Calculated properties

compound; case; theory; interatomic distance of the newly created Ti-O bond in the reaction product [angstrom]
GaAs(110) with adsorbed OH (one per top Ga) and H (one per top As); reaction O-H* + TiCl4 → O-TiCl3* + HCl (first ligand exchange), periodic surface cell, 1.35 nm²; r2SCAN+rVV10; 1.71